{"compound": "amorphous AsSbPTe (atomic ratio As:Sb:P:Te = 25:25:15:35)", "method": "r2SCAN+rVV10", "remark": "a learned potential made the glass", "mass density ρm [g/cm³]": 5.391, "elastic modulus (E) [GPa]": 24.3, "average atomic coordination": 2.74, "average distance between bonded atoms [Å]": 2.669, "energy of formation [eV/atom]": 0.0916}
{"compound": "amorphous GeSiSeS (atomic ratio Ge:Si:Se:S = 14:20:50:16)", "method": "r2SCAN with HSE06's shift", "remark": "a learned potential made the glass", "refractive index at a wavelength of 1550 nm": 2.173}